First-principles data

A defect pair of an Al-for-Ga substitution and a Ga-site vacancy in GaN (gallium nitride) (charge -1, C1 symmetry, local vibrational mode: the 2nd highest of 5, in a phonon gap) was studied in DFT (r2SCAN) (remark: its lab check passed, but had no case like this), where its isotope shift of the harmonic wavenumber (¹⁵N in place of ¹⁴N at an N 1.81 Å from the defect's Al) equals -5.9 cm-1.